DFT results

| compound | case | theory | remark | E$_{a}$ (from the adsorbed state) [eV] | E$_{TS}$ relative to the separated reactants [eV] | ΔE‡_rev (adsorbed products → TS) [eV] | overall ΔE‡ including the desorption step (greatest rise from any state to any that follows it) [eV] |
|---|---|---|---|---|---|---|---|
| α-cristobalite SiO2(101) with 4.9 single silanols per nm² | reaction O-SiHCl2* + H2O2 → O-SiCl2(OH)* + H2O (oxidant's insertion; following O-H* + SiHCl3 → O-SiHCl2* + HCl; the grafted Si is bonded to one O of the surface), 1.63 nm² cell | rev-vdW-DF2//r2SCAN+rVV10 | not checked against measurements; a lower path may exist | 0.66 | 0.00 | 4.78 | 0.99 |